{"compound": "tetragonal CeC2", "space_group": "I4/mmm, tetragonal", "method": "MS2", "remark": "in its own antiferromagnetic order", "net spin moment [Bohr magnetons per atom]": 0.00}